DFT results

Task: estimate the r2SCAN result for FeN (space group Fm-3m) (remark: not the ground state).
Answer: net magnetic moment μ 1.7 μB per atom

Q: What does PBEsol give for C2SiN4 (space group I-42d)?
A: The volume is 7 Å³/atom.

Task: estimate the LDA result for YMoSe3 (space group P3m1) (uniaxial [11-20] strain of +1.5%).
Answer: net magnetic moment μ 0.0 μB per atom

Q: What does PBE give for ScHf4N5 (space group I4/m) (uniaxial [110] strain of -3%)?
A: The volume is 11 Å³/atom.

Q: What does SevenNet-0 (machine-learned potential) give for Ta2Co12P7 (space group P-6) (remark: without LO-TO splitting)?
A: The ω_max(Γ) is 409 cm-1.

Q: What does PET-OMat-S (machine-learned potential) give for ordered Ge0.125Si0.875 (space group Pmm2) (under 2 GPa)?
A: The minimum optical phonon frequency ω_min at the Γ point (imaginary modes negative) is 110.3 cm-1.

Q: What does MACE-MPA-0 (machine-learned potential) give for ordered GeS0.5Se0.5 (space group Pmn2_1) (remark: doubtful: it includes the strain energy of another functional's geometry)?
A: The enthalpy of formation is -0.2 eV/atom.

Q: What does HSE03 give for CuCrTe2 (space group P-3m1)?
A: The net magnetic moment μ is 0.8 μB per atom.